Simulation summary

| formula | symmetry | system | functional | remark | result |
|---|---|---|---|---|---|
| AgSn | Cmmm | - | MS1 | doubtful | N(E) within ~0.2 eV of EF 0.421 states/eV per atom |
| hcp Ti | - | +1% isotropic strain within the (11-20) plane | LAK | - | N(E) within ~0.2 eV of EF 0.841 states/eV per atom; mean Fermi speed 3.179 10⁵ m/s |
| CoTiN2 | P3m1 | - | TASK | - | N(E) within ~0.2 eV of EF 0.434 states/eV per atom; mean Fermi speed 3.166 10⁵ m/s |
| trigonal AgBi2 | P-3m1 | lattice parameters set to HgBi2 values | PBEsol+D3 | - | N(E) within ~0.2 eV of EF 0.666 states/eV per atom |